First-principles data

HSE gives regular In-O bond near the a-Al2O3/a-In3GaZn2O8 interface (3.3 Å into the amorphous In3GaZn2O8 from interface 2, total charge 0, reaction: among the atoms of In-O + HF, a step that breaks Zn-O and O-H and forms Zn-O, Zn-O and O-H) (remark: one path at one site in one model; a more direct path may be much lower; not checked against measurements) an apparent reaction barrier measured from the isolated neutral site and gaseous HF of 0.43 eV.